DFT results

monoclinic Cu<sub>2</sub>CdSiSe<sub>2</sub>Te<sub>2</sub> [C2, monoclinic]; DFT (r2SCAN); average of the 4 shortest interatomic distances from the Cd site 2.755 Å
monoclinic Cd<sub>6</sub>Se<sub>4</sub>TeS [Cm, monoclinic]; DFT (r2SCAN); average of the 4 shortest interatomic distances from the Cd site 2.670 Å
monoclinic Pb<sub>2</sub>SnCdSe<sub>4</sub> [Pm, monoclinic]; DFT (r2SCAN); average of the 4 shortest interatomic distances from the Cd site 2.680 Å